First-principles data

C6H4Cl4GaNSTe (P-1) / r2SCAN+rVV10 / mean Bader basin volume V_Bader of N 13.6 Å3 / mean Bader basin volume V_Bader of H 6.3 Å3 / mean Bader basin volume V_Bader of Ga 10.7 Å3 / mean Bader basin volume V_Bader of C 10.6 Å3 / mean Bader basin volume V_Bader of Te 27.7 Å3 / mean Bader basin volume V_Bader of S 26.4 Å3
C9H14Br2N4 (P2_1/m) / r2SCAN+rVV10 / mean Bader basin volume V_Bader of C 9.5 Å3 / mean Bader basin volume V_Bader of H 5.7 Å3 / mean Bader basin volume V_Bader of N 11.1 Å3 / mean Bader basin volume V_Bader of Br 42.2 Å3
PtTiF6 (C2/m) / r2SCAN+rVV10 / mean Bader basin volume V_Bader of Pt 20.4 Å3 / mean Bader basin volume V_Bader of Ti 6.6 Å3 / mean Bader basin volume V_Bader of F 13.3 Å3
Ti5Ge2Si2 (Cmce) / r2SCAN / mean Bader basin volume V_Bader of Ti 10.9 Å3 / mean Bader basin volume V_Bader of Ge 23.7 Å3 / mean Bader basin volume V_Bader of Si 20.4 Å3